Calculated properties

CCSD(T)//ωB97X-D3(BJ) gives the gas-phase dissociative electron attachment e⁻ + BHEt2 → BHEt⁻ + C2H5 (remark: not checked against measurements; a ground state's spin is unsure) a thermochemical reaction threshold ΔE(0 K) of 4.05 eV.

r²SCAN-D4//ωB97X-D3(BJ) predicts that the gas-phase dissociative ionization e⁻ + GeH(OMe)2 → GeH(OMe)⁺ + OCH3 + 2 e⁻ (remark: not checked against measurements) has a thermochemical reaction threshold ΔE(0 K) of 10.76 eV.

r²SCAN-D4//ωB97X-D3(BJ) predicts that the gas-phase dissociative ionization e⁻ + RuMeCl3 → RuMeCl2 + Cl⁺ + 2 e⁻ (remark: not checked against measurements; a ground state's spin is unsure) has a thermochemical reaction threshold ΔE(0 K) of 15.79 eV.

CCSD(T)//ωB97X-D3(BJ) gives the reaction SnCl2(OH)(g) + e⁻ → SnCl2(g) + OH⁺(g) + 2e⁻ (remark: not checked against measurements) a thermochemical reaction threshold ΔE(0 K) of 14.77 eV.

PBE0-D3(BJ)//ωB97X-D3(BJ) predicts that the gas-phase dissociative ionization e⁻ + SiFBr2I → SiBr2I + F⁺ + 2 e⁻ (remark: not checked against measurements) has a thermochemical reaction threshold ΔE(0 K) of 23.46 eV.

ωB97M-V//ωB97X-D3(BJ) gives the gas-phase dissociative electron attachment e⁻ + SiH2=NH → SiH2 + NH⁻ (parent molecule: silanimine) (remark: not checked against measurements) a thermochemical reaction threshold ΔE(0 K) of 4.26 eV.

ωB97M-V//ωB97X-D3(BJ) gives the gas-phase ion-pair formation e⁻ + ZrCl(OMe)2 → Zr(OMe)2⁺ + Cl⁻ + e⁻ (remark: not checked against measurements) a thermochemical reaction threshold ΔE(0 K) of 7.63 eV.

B2GP-PLYP-D3(BJ)//ωB97X-D3(BJ) gives the gas-phase dissociative electron attachment e⁻ + Hf(NCO)3 → Hf(NCO)2⁻ + NCO (remark: not checked against measurements) a thermochemical reaction threshold ΔE(0 K) of 4.16 eV.

ωB97M-V//ωB97X-D3(BJ) predicts that the gas-phase dissociative electron attachment e⁻ + SiHMeCl → SiMeCl + H⁻ (remark: not checked against measurements) has a thermochemical reaction threshold ΔE(0 K) of 1.52 eV.

r²SCAN-D4//ωB97X-D3(BJ) predicts that the gas-phase electron-impact dissociative ionization e + SiFClBrI → SiClBrI⁺ + F + 2e (remark: not checked against measurements) has a thermochemical reaction threshold ΔE(0 K) of 13.84 eV.

PBE0-D3(BJ)//ωB97X-D3(BJ) predicts that the dissociative attachment process e + FeH2 → H + FeH⁻ in the gas phase (remark: not checked against measurements) has a thermochemical reaction threshold ΔE(0 K) of 1.94 eV.

r²SCAN-D4//ωB97X-D3(BJ) predicts that the gas-phase dissociative ionization e⁻ + AlH(NMe3) → AlH + NMe3⁺ + 2 e⁻ (remark: not checked against measurements) has a thermochemical reaction threshold ΔE(0 K) of 8.25 eV.